compound & symmetry & functional & result \\
\hline
MgFe2P2 & I4/mmm & r²SCAN & interband imaginary permittivity ε″ at 0.5 eV 49; interband imaginary permittivity ε″ at 0.75 eV 32; interband imaginary permittivity ε″ at 1 eV 21; interband imaginary permittivity ε″ at 1.25 eV 17; interband imaginary permittivity ε″ at 1.5 eV 19; interband imaginary permittivity ε″ at 2 eV 15 \\
Zr4CoPd & P4/mcc & r²SCAN & interband imaginary permittivity ε″ at 3 eV 16; interband imaginary permittivity ε″ at 5 eV 9.1 \\